Formula; Symmetry; Case; Theory; Remark; Result
orthorhombic Mn₂FePd₆ intermetallic; Fmmm, no. 69; +4.5% shear strain between [100] and [010]; r²SCAN; not the ground state; "density of states within about 0.2 eV of the Fermi level 0.480 states/eV per atom; spin polarisation near the Fermi level -47.61 %; largest spin moment on one atom 4.002 μB"
monoclinic Ni₃Sb₄ (nickel antimonide); C2/m, no. 12; at 2.5 GPa; MVS; -; density of states within about 0.2 eV of the Fermi level 0.469 states/eV per atom